Within DFT (r2SCAN), thallium uranate (space group I4/mmm) is found to have a formation energy of -2.26 eV per atom.